When a Br atom (bonded to Ti, and to Al of the surface; Br-Ti 2.63 Å, Br-surface Al 2.41 Å) of intact adsorbed TiBr4 on bare (0001) surface of α-Al$_2$O$_3$ (coverage 0.73 per nm²) is calculated with HSE06 ΔSCF on r²SCAN+rVV10 geometries (remark: not checked against measurements; partly dissociated, with a bond stretched by over 18%), the Br 3d5/2 BE shift (reference: Br attached to Ti in TiBr$_4$ vapor) is -1.11 eV.